First-principles data

Formula, Functional, Remark, Computed insulator gap [eV]
amorphous Ga0.6Al0.4O1.5 on monolayer MoS2, dielectric-dependent PBE0, a learned potential made the glass; this method failed its lab check, 5.384
amorphous Mg0.8Hf0.2O1.2 on GaN, dielectric-dependent PBE0, a learned potential made the glass, 5.937
amorphous Ti0.6Ga0.4O1.8 on GaN, dielectric-dependent PBE0, a learned potential made the glass, 5.156
GaN/amorphous Nd₀.₇Hf₀.₃O₁.₆₅ interface, dielectric-dependent PBE0, a learned potential made the glass; 4f levels left out, 5.420
amorphous Al0.9Ba0.1O1.05N0.26 on 4H-SiC, dielectric-dependent PBE0, a learned potential made the glass, 5.419
SiGe/amorphous Sc₀.₆Ti₀.₄O₁.₇ interface, dielectric-dependent PBE0, a learned potential made the glass; this method failed its lab check, 5.233
WSe₂ monolayer/amorphous Hf₀.₇Y₀.₃O₁.₁₃N₀.₄₈ interface, dielectric-dependent PBE0, a learned potential made the glass; this method failed its lab check, 4.226
WS₂ monolayer/amorphous Ga₀.₉Zr₀.₁O₁.₅₅ interface, dielectric-dependent PBE0, a learned potential made the glass; this method failed its lab check, 4.924